First-principles data

r²SCAN molecular dynamics run on SiC (space group P63mc), recoiling Si atom, 4H polytype, on one of the polytype's inequivalent sites, bonded to 4 C, 192-atom cell at 0 K, kicked along [1 -0.61 -0.39 0.7], 33° from pointing at a bonded neighbour, on a line that passes 0.7 Å from the Si atom 3.0 Å ahead (remark: not checked against measurements) finished: TDE for any surviving defect = 77.5 eV, threshold displacement energy for Frenkel pair formation (not necessarily involving the struck atom) = 84.8 eV
r²SCAN molecular dynamics run on tungsten(IV) sulfide (WS2), primary knock-on tungsten atom, 2H polytype, bonded to 6 S, 150-atom cell at 0 K, at r2SCAN+rVV10's lattice, kicked about 3° off the line of one of its bonds, away from that neighbour, 42° from pointing at a bonded neighbour, 47° from the c axis, on a line that passes 1.3 Å from the S atom 3.8 Å ahead (remark: not checked against measurements) finished: TDE for any surviving defect = 19.7 eV, threshold displacement energy for Frenkel pair formation (not necessarily involving the struck atom) = 19.7 eV
r²SCAN molecular dynamics run on cubic aluminium antimonide (AlSb) (space group F-43m), primary knock-on antimony atom, bonded to 4 Al, 144-atom cell at 0 K, kicked about 3° off [-1-1-1], 3° from pointing at a bonded neighbour, on a line that passes 0.1 Å from the Al atom 2.7 Å ahead (remark: not checked against measurements; the damage lies in a narrow window, as a stronger kick left none) finished: TDE for any surviving defect = 10.4 eV, threshold displacement energy for Frenkel pair formation (not necessarily involving the struck atom) = 10.4 eV
r²SCAN molecular dynamics run on GaP (space group F-43m), recoiling P atom, bonded to 4 Ga, 144-atom cell at 0 K, kicked along [0.17 -1 0.01], 48° from pointing at a bonded neighbour, on a line that passes 1.6 Å from the Ga atom 4.2 Å ahead (remark: not checked against measurements) finished: TDE for any surviving defect = 16.4 eV, threshold displacement energy for Frenkel pair formation (not necessarily involving the struck atom) = 16.4 eV